We ran DFT-r2SCAN on F on O's site next to P on Si's site in HfSiO4 (space group I41/amd) (charge -4, C1 symmetry, atom: the defect's P, with 1 O, 1 Si and 1 Hf as neighbours) and found that its largest eigenvalue of the on-site force-constant matrix (all other atoms held fixed) is 35.9 eV/Å², its self-force constant along the middle principal axis with the rest of the lattice frozen is 26.0 eV/Å² and its on-site force constant along the softest direction (all other atoms fixed) is 14.5 eV/Å². When the (Mg_Hf + Si_Hf) complex in HZO (space group Pc) (polar orthorhombic phase, Hf and Zr in alternate (001) planes, charge -2, C1 symmetry, atom: the defect's Si, with 4 O, 1 Zr and 1 Mg as neighbours) is calculated with DFT-r2SCAN, the largest eigenvalue of the on-site force-constant matrix (all other atoms held fixed) is 54.5 eV/Å², the self-force constant along the middle principal axis with the rest of the lattice frozen is 41.0 eV/Å² and the on-site force constant along the softest direction (all other atoms fixed) is 29.4 eV/Å². When the (F_N + Li_Ga) complex in gallium nitride (charge 0, Cs symmetry, atom: the defect's Li, with 3 N and 1 F as neighbours) is calculated with DFT-r2SCAN, the largest eigenvalue of the on-site force-constant matrix (all other atoms held fixed) is 7.28 eV/Å², the self-force constant along the middle principal axis with the rest of the lattice frozen is 6.81 eV/Å² and the on-site force constant along the softest direction (all other atoms fixed) is 3.15 eV/Å². We ran DFT-r2SCAN on the (B_Al + Li_Al) complex in aluminum nitride (charge -1, C1 symmetry, atom: the defect's B, with 4 N as neighbours) (remark: further local modes may be missing) and found that its largest eigenvalue of the on-site force-constant matrix (all other atoms held fixed) is 19.1 eV/Å², its self-force constant along the middle principal axis with the rest of the lattice frozen is 15.9 eV/Å² and its on-site force constant along the softest direction (all other atoms fixed) is 12.0 eV/Å².